{"formula": "MnFe2PtNi2", "sg": "No. 99", "xc": "HSE06 hybrid DFT", "remark": "not the ground state; doubtful: the cells may be in different spin or electronic states, so their differences needn't come from the stated change", "net moment [μB per atom]": 2.06}
{"formula": "MoAl2(001)", "sg": "No. 63", "case": "t_film = 5.5 Å", "xc": "r2SCAN meta-GGA", "density of states within about 0.2 eV of the Fermi level [states/eV per atom]": 0.800}
{"formula": "Hf2Zr3C2N3(110)", "sg": "No. 139", "case": "t_film = 4.6 Å", "xc": "HSE06 hybrid DFT", "work function [eV]": 2.31}
{"formula": "SrPdMnGe2", "sg": "No. 119", "case": "neutral Mn-on-Pd antisite defect, supercell size: 25 atoms", "xc": "mBEEF", "density of states within about 0.4 eV of the Fermi level [states/eV per atom]": 0.415, "largest spin moment on one atom [μB]": 3.940}
{"formula": "VMo4GeSi2", "sg": "C2/c", "case": "Zn substituting for Ge, 1 in 4", "xc": "DFT-LDA", "density of states within about 0.4 eV of the Fermi level [states/eV per atom]": 0.611}
{"formula": "ZrNi4In", "sg": "No. 216", "case": "Co substituting for Ni, substitution level 1/16", "xc": "DFT-LDA", "remark": "doubtful: it includes the strain energy of another functional's geometry", "substitution energy [eV]": 0.22}
{"formula": "Sr2Ni4Mg5Zn", "sg": "No. 65", "xc": "PET-OMat-S (machine-learned potential)", "volume [Å³ per atom]": 20.1}
{"formula": "Ca2Pt6Si3", "sg": "No. 157", "case": "In substituting for Si, substitution level 1/9", "xc": "r2SCAN+D3(BJ)-ATM", "substitution energy [eV]": 1.39}
{"formula": "HfPtPdCu", "sg": "I-4m2", "case": "(100) surface, 9.9 Å film", "xc": "HSE06 hybrid DFT", "density of states within about 0.2 eV of the Fermi level [states/eV per atom]": 0.550}
{"formula": "Sc5ZrRh4(110)", "sg": "No. 123", "case": "t_film = 6.8 Å", "xc": "r2SCAN meta-GGA", "remark": "doubtful", "density of states within about 0.2 eV of the Fermi level [states/eV per atom]": 0.768}
{"formula": "Ca2Cu3AlGe4", "sg": "No. 115", "case": "neutral interstitial O atom, supercell size: 30 atoms", "xc": "r2SCAN meta-GGA", "density of states within about 0.4 eV of the Fermi level [states/eV per atom]": 0.277}
{"formula": "Au2Cu3In", "sg": "P-62m", "case": "(10-10) surface, 17.0 Å film", "xc": "r2SCAN+SOC", "work function [eV]": 4.83}
{"formula": "InAl5Sb2As4", "sg": "No. 6", "xc": "GGA-PBEsol", "hole mass (harmonic mean over directions) [m_e]": 0.174, "energy of mixing from InAl5Sb6 and InAl5As6 in the Pm structure [meV/atom]": 33.57}
{"formula": "NbPd2(100)", "sg": "No. 139", "case": "t_film = 6.7 Å", "xc": "GGA-PBEsol", "surface energy [J/m²]": 2.62}
{"formula": "Pt2Au3Ag2", "sg": "No. 12", "xc": "HSE06 hybrid DFT", "remark": "doubtful: it includes the strain energy of another functional's geometry", "energy of formation [eV per atom]": -0.04}
{"formula": "Na2NiVF7", "sg": "No. 74", "case": "neutral Na monovacancy (site 1 of 2), 44-atom host supercell, chemical potentials taken from the elemental phases", "xc": "r2SCAN meta-GGA", "remark": "not the ground state", "defect formation energy [eV]": 3.55}
{"formula": "Nb2Pt2S7Br", "sg": "No. 8", "case": "short dopant–dopant distance", "xc": "HSE06+D3(BJ)", "remark": "doubtful: the average over energy may be far from the value at the Fermi level itself, and can even change the other way", "density of states within about 0.4 eV of the Fermi level [states/eV per atom]": 0.256}
{"formula": "MoRu6Co3", "sg": "No. 156", "xc": "rVV10", "remark": "doubtful: it includes the strain energy of another functional's geometry", "energy of formation [eV per atom]": 0.14}
{"formula": "In6Se5S", "sg": "No. 156", "case": "Cl substituting for S, substitution level 1/4", "xc": "rVV10", "substitution energy [eV]": 0.35}
{"formula": "CaInN", "case": "film, in (100) orientation,, roughly 11 angstroms thick, using the ordered phase's crystallographic axes, outermost indium atoms replaced by mercury", "xc": "HSE06 hybrid DFT", "theoretical band gap [eV]": 0.00}
{"formula": "Sn4GeSe5(110)", "sg": "No. 79", "case": "t_film = 13.1 Å", "xc": "HSE06 hybrid DFT", "theoretical smallest direct gap [eV]": 0.943}
{"formula": "boron monoselenide (BSe)", "case": "neutral B monovacancy in a sheet, supercell size: 36 atoms", "xc": "HSE06 hybrid DFT", "remark": "doubtful", "net spin moment of the cell [μB]": 0.000, "largest spin moment on one atom [μB]": 0.000}
{"formula": "ScHf5N6", "sg": "No. 12", "case": "neutral N monovacancy (site 1 of 2), supercell size: 36 atoms", "xc": "HSE06 hybrid DFT", "density of states within about 0.4 eV of the Fermi level [states/eV per atom]": 0.252}
{"formula": "Mo3Al8", "sg": "No. 12", "case": "Li substituting for Al (site 4 of 4), substitution level 1/24", "xc": "r2SCAN meta-GGA", "lattice constant a [Å]": 9.158, "lattice constant b [Å]": 3.653, "lattice constant c [Å]": 9.956, "mean distance from the doped site to its 12 nearest neighbours [Å]": 2.743, "change in volume per atom [%]": -0.541}
{"formula": "CoAg2Cu3", "sg": "P-3m1", "xc": "PET-OMat-S (machine-learned potential)", "shear modulus (Hill average) [GPa]": 37.81, "Young's modulus (Hill average) [GPa]": 103.0, "elastic constant C11 [GPa]": 196.1, "elastic constant C12 [GPa]": 104.7, "elastic constant C13 [GPa]": 83.07, "elastic constant C33 [GPa]": 192.2}
{"formula": "Sb6S2Se2Te5", "sg": "No. 2", "case": "neutral Sb-on-Se antisite defect, supercell size: 30 atoms", "xc": "DFT-LDA", "density of states within about 0.4 eV of the Fermi level [states/eV per atom]": 0.311}
{"formula": "Pb2CdSnSe4", "sg": "No. 10", "xc": "MS1", "theoretical gap between filled and empty levels [eV]": 0.000}
{"formula": "Fr2RbLuF6(110)", "sg": "No. 225", "case": "t_film = 13.6 Å", "xc": "r2SCAN+D3(BJ)-ATM", "ionization potential [eV]": 6.44}
{"formula": "WMoSSe3", "sg": "No. 6", "case": "two-dimensional structure, thickness of 2 layers", "xc": "DFT-LDA", "remark": "doubtful", "ionization potential [eV]": 5.63}
{"formula": "MgCd3Zn2Te6", "sg": "Cm", "xc": "GGA-PBEsol", "volume [Å³ per atom]": 31.7}
{"formula": "Ir2NiCu2Al3", "sg": "No. 35", "case": "Pt substituting for Ni, substitution level 1/4", "xc": "HSE06 hybrid DFT", "remark": "doubtful: it includes the strain energy of another functional's geometry", "substitution energy [eV]": -0.55}
{"formula": "Hf4TiN5", "sg": "No. 87", "xc": "MS-B86bl", "theoretical band gap [eV]": 0.00}